First-principles data

Crystal & Space group & System & Method & Result \\
\hline
monoclinic SnSSe & #10 & two-dimensional crystal, 1 ML & HSE06+D3 & calculated minimum direct band gap 1.857 eV \\
monoclinic FeCoPt2 & #8 & - & DFT-PBEsol & DOS within ~0.4 eV of E_F 0.981 states/eV per atom; spin polarisation in the vicinity of the Fermi level -45.01 %; maximum local spin moment 2.922 μB \\